{"formula": "gaseous 1,2,4,5-C6H2F4⁻", "case": "doublet, anion of: 1,2,4,5-tetrafluorobenzene", "xc": "ωB97X-D3(BJ)", "remark": "the ion is at best metastable", "C–F bond length [Å]": 1.373, "shortest C–C bond [Å]": 1.361, "maximum C-C bond length [Å]": 1.419, "C–H bond length [Å]": 1.085}
{"formula": "gaseous c-C3F6⁻", "case": "doublet, anion of: hexafluorocyclopropane", "xc": "ωB97X-D3(BJ)", "C–F bond length [Å]": 1.424, "d(C–C) [Å]": 1.438}
{"formula": "gaseous C2F6⁺", "case": "doublet, cation of: hexafluoroethane", "xc": "ωB97X-D3(BJ)", "C–F bond length [Å]": 1.277, "C–C distance [Å]": 2.108}